1. Ti2GaGe3 in No. 21: r2SCAN density 6.67 g/cm³, energy above competing phases 74 meV/atom, cohesive energy 4.36 eV/atom, states at Fermi level 0.49 per eV per atom
2. TaRu in No. 123: r2SCAN density 14.89 g/cm³, energy above competing phases 76 meV/atom, cohesive energy 7.48 eV/atom, states at Fermi level 0.92 per eV per atom; vs measured: density = 14.83 g/cm³ (L1_0)
3. InHf4N3 in No. 194: r2SCAN density 12.79 g/cm³, energy above competing phases 6 meV/atom, cohesive energy 6.80 eV/atom, states at Fermi level 0.22 per eV per atom
4. BaB2S4 in No. 9: r²SCAN+rVV10 density 3.25 g/cm³, energy above competing phases -21 meV/atom, cohesive energy 5.04 eV/atom
5. MgZrO3 in No. 148: r2SCAN density 4.68 g/cm³, energy above competing phases 70 meV/atom, cohesive energy 6.55 eV/atom
6. Hf4GaC2 in No. 194: r2SCAN density 11.79 g/cm³, energy above competing phases 74 meV/atom, cohesive energy 7.01 eV/atom, states at Fermi level 0.30 per eV per atom
7. AuAs2 in No. 15: r2SCAN density 8.78 g/cm³, energy above competing phases 5 meV/atom, cohesive energy 3.07 eV/atom, states at Fermi level 0.38 per eV per atom
8. MnNi2 in No. 71: r2SCAN density 8.38 g/cm³, energy above competing phases 105 meV/atom, cohesive energy 4.31 eV/atom, states at Fermi level 0.90 per eV per atom
9. FeB-type ZrGe: r2SCAN density 7.23 g/cm³, energy above competing phases -27 meV/atom, cohesive energy 5.65 eV/atom, states at Fermi level 0.17 per eV per atom
10. ordered AlSb0.5As0.5 in No. 122: r²SCAN+rVV10 density 4.04 g/cm³, energy above competing phases 18 meV/atom, cohesive energy 3.74 eV/atom
11. Co6GaSn in No. 123: r2SCAN density 9.22 g/cm³, energy above competing phases 88 meV/atom, cohesive energy 4.24 eV/atom, states at Fermi level 0.62 per eV per atom
12. Ti3N in No. 167: r2SCAN density 4.75 g/cm³, energy above competing phases 27 meV/atom, cohesive energy 5.78 eV/atom, states at Fermi level 0.75 per eV per atom
13. Ca3AsCl3 in Pm-3m: r2SCAN density 2.64 g/cm³, energy above competing phases -24 meV/atom, cohesive energy 4.17 eV/atom
14. half-Heusler ScNiSb: r2SCAN density 6.67 g/cm³, energy above competing phases -239 meV/atom, cohesive energy 4.73 eV/atom
15. YTaN2 in No. 62: r2SCAN density 9.86 g/cm³, energy above competing phases 26 meV/atom, cohesive energy 7.05 eV/atom, states at Fermi level 0.10 per eV per atom
16. Zr6CoBi2 in P-62m: r2SCAN density 8.57 g/cm³, energy above competing phases -42 meV/atom, cohesive energy 5.22 eV/atom, states at Fermi level 0.66 per eV per atom
17. TaAl2 in Pnma: r2SCAN density 8.13 g/cm³, energy above competing phases 40 meV/atom, cohesive energy 5.36 eV/atom, states at Fermi level 0.42 per eV per atom
18. L21 Fe2MnSi: r2SCAN density 7.49 g/cm³, energy above competing phases 85 meV/atom, cohesive energy 4.49 eV/atom, states at Fermi level 0.58 per eV per atom
19. TiCrC2 in No. 166, no spin: r2SCAN density 5.64 g/cm³, cohesive energy 6.21 eV/atom, states at Fermi level 0.417 per eV per atom
20. stannite Cu2CdGeTe4: r²SCAN+rVV10 density 6.06 g/cm³, energy above competing phases 13 meV/atom, cohesive energy 3.16 eV/atom; vs measured: density = 6.05 g/cm³ (tetragonal)
21. CdGaON in Pca21: r2SCAN density 6.56 g/cm³, energy above competing phases 51 meV/atom, cohesive energy 3.82 eV/atom
22. SrSc4Pt5 in No. 123: r²SCAN+rVV10 density 11.04 g/cm³, energy above competing phases 4 meV/atom, cohesive energy 6.14 eV/atom, states at Fermi level 0.48 per eV per atom
23. Na2SeO3 in P21/c: r²SCAN+rVV10 density 3.58 g/cm³, energy above competing phases -119 meV/atom, cohesive energy 3.86 eV/atom; vs measured: density = 3.4 g/cm³ (monoclinic)
24. W2Mn3Si in No. 194: r2SCAN density 12.23 g/cm³, energy above competing phases 48 meV/atom, cohesive energy 5.19 eV/atom, states at Fermi level 0.45 per eV per atom